Simulation summary

## LaGeN2 (No. 15)
r²SCAN results
volume: 16.0 Å³ per atom